First-principles data

low-density amorphous InGaZnO$_4$ (5.53 g/cm³), Ga atom (bonded to 5 O; to 4 O without the defect; 3.00 Å from the defect) at interstitial H (charge -1; as a hydroxyl; nearest metals Ga at 2.3 Å, Zn at 2.6 Å, In at 2.8 Å, In at 2.8 Å and Zn at 2.9 Å) by r2SCAN (remark: such values missed their lab check; a learned potential made the glass; it may ionize in a larger cell; metals trap two of the electrons, and in HSE06 such forms are almost never as stable as charge +1; includes a lasting rearrangement of the glass) => C_Q(⁷¹Ga) -17.6 MHz, η (EFG) 0.48